compound; space group; case; functional; mean atomic volume [Å³/atom]
TaNbFe₄In₂; #166; +1.2% (0001) biaxial strain; PBE; 15